## La5BiS4 [I4/mmm, no. 139]
r2SCAN+rVV10 results
reflectance at 450 nm: 22 %
reflectance at 550 nm: 22 %
reflectance at 633 nm: 20 %
reflectance at 650 nm: 22 %